Simulation summary

According to PBE+D4, a sheet of Sb2SeTe2 [R3m] (2 layers) (remark: doubtful) has an E_vac − E_CBM of 4.9 eV.